crystal	space group	system	functional	remark	result
SnW3Se8	P-6m2	-	rev-vdW-DF2	-	mean atomic volume 21.7 Å^3/atom
K2PdF3Cl	Amm2	-	r²SCAN	-	bulk modulus B 24 GPa
HgRbCsTe	P4/nmm	-	DD-r2SCANH	-	theoretical band gap 3.00 eV
Sb4Ta2O11	P-1	-1.5% isotropic strain within the (001) plane	GGA-PBEsol	-	energy relative to the unstrained structure 4.732 meV atom⁻¹; average of the two in-plane principal stresses (tension taken as positive) -3.449 GPa
Al2GeS	I-42d	P = 2 GPa	r²SCAN	-	mean atomic volume 21.2 Å^3/atom
C2H6Hg	P21/c	P = 1 GPa	HSE06+D3	doubtful	electron band mass 1.08 m_0
NbTiZr4N6	Amm2	-	GGA-PBEsol	-	formation enthalpy -1.78 eV atom⁻¹
PbRbCl3	I4/mcm	-	r2SCAN+SOC	-	formation enthalpy -1.68 eV atom⁻¹
FeRuCaP2	I-4m2	-	HSE	-	theoretical band gap 0.00 eV
Cd2Pb3Se5	R-3m	+2% uniaxial deformation along [11-20]	HSE	-	mean atomic volume 26.8 Å^3/atom
TaHf2S5Te	P3m1	+1.6% isotropic strain within the (0001) plane	optB86b-vdW	-	DOS within ~0.2 eV of EF 0.393 states/eV per atom
NbTaCr2C4	Imma	ordered Imma structure with 46% unlike-atom pairs	optPBE-vdW	doubtful: it includes the strain energy of another functional's geometry	formation enthalpy -0.25 eV atom⁻¹